a-InGaZnO4 at a low density of 5.53 g/cm³, O atom (bonded to 2 In, 1 Ga and 1 Zn at 1.90 to 2.25 Å), quenched sample no. 7, free of defects / r2SCAN with semicore states (remark: such values missed their lab check; a learned potential made the glass) / ¹⁷O quadrupole coupling C_Q (eQV_zz/h) -2.74 MHz